{"formula": "Al3Zr", "sg": "No. 221", "case": "O–vacancy complex (O_i–V_Zr)", "xc": "r2SCAN", "remark": "not checked against measurements", "ΔEf relative to the most stable O site (Al-rich limit set by E_f = 0 for a native defect) [eV]": 0.00, "ΔEf relative to the most stable O site (Zr-rich limit set by E_f = 0 for a native defect) [eV]": 0.99, "formation energy relative to the most stable O site, at the midpoint of the chemical potential range [eV]": 0.31}
{"formula": "bcc Mo Σ5 (001) twist grain boundary containing Y", "case": "one solute atom per 0.99 nm²", "xc": "PBEsol", "remark": "only its sign in r2SCAN was checked against measurements", "change in Griffith work of interfacial separation per solute atom (Rice-Wang, negative if embrittling), solute kept at the site where cleavage finds it [eV]": -1.97}
{"formula": "amorphous ternary oxide containing indium and zinc in a mole ratio of 2 to 1", "case": "O atom (bonded to 2 In and 2 Zn; 2.88 Å from the defect) at an O vacancy holding one H (charge +1; as H on metal; the missing O was bonded to 3 In and 1 Zn; nearest metals In at 2.0 Å, Zn at 2.2 Å, In at 2.2 Å, In at 2.7 Å and Zn at 3.3 Å)", "xc": "HSE06 on r²SCAN geometries", "remark": "such values missed their lab check; a learned potential made the glass", "¹⁷O quadrupolar coupling constant C_Q [MHz]": 3.30}
{"formula": "amorphous mixed oxide of indium, gallium and zinc in the atomic proportions 1:1:4", "case": "O atom (bonded to 2 In and 2 Zn; 2.76 Å from the defect) (the higher in shift of 2 such) at an O vacancy holding two H (charge 0; as two H on metals; the missing O was bonded to 2 In and 2 Zn; nearest metals In at 2.0 Å, Zn at 2.1 Å, Zn at 2.2 Å, In at 2.9 Å and Ga at 3.1 Å)", "xc": "r2SCAN", "remark": "not checked against measurements; a learned potential made the glass; with the core hole its sign may differ", "initial-state O 1s core-level shift (CLS) from the mean O binding energy in the defect-free film [eV]": -0.04, "O 1s binding energy shift in the initial-state approximation, relative to the same atom without the defect [eV]": -0.04}
{"formula": "adsorbed Mn monomer on Ni(111) stretched biaxially by 1.5%", "xc": "RPBE", "remark": "not checked against measurements", "ΔE_hop, easy direction [eV]": 0.065}
{"formula": "clean α-Al2O3(0001) slab", "case": "C atom (bonded to 3 H and B; C-B 1.61 Å) of intact adsorbed BMe3, coverage 0.73 per nm²", "xc": "HSE06 ΔSCF on r²SCAN+rVV10 geometries", "remark": "not checked against measurements", "core-level C 1s binding-energy shift (relative to C bonded to 3 H and B in gaseous BMe3) [eV]": -0.69}
{"formula": "(110) facet of CuCl", "case": "ligand transfer Cl* + Al(CH3)3 → CH3* + AlCl(CH3)2, which hands CH3 to a top Cu atom (originally bonded to 3 Cl), 1.60 nm² cell", "xc": "rev-vdW-DF2//r²SCAN+rVV10", "remark": "not checked against measurements; the product has a lower form; the whole slab distorted, so it may not be the real surface", "reaction energy from the separated reactants to the separated products [eV]": 0.48}
{"formula": "Ni2Si", "sg": "No. 62", "case": "diffusion of interstitial Li, axes b < a < c", "xc": "RPBE on r²SCAN geometries", "remark": "not checked against measurements", "migration energy along [010] [eV]": 0.57, "in-plane migration barrier, (100) plane [eV]": 0.81, "migration barrier in all three dimensions [eV]": 1.02, "dissolution energy of Li at the rate-limiting saddle point (reference: bulk lithium) [eV]": 3.07}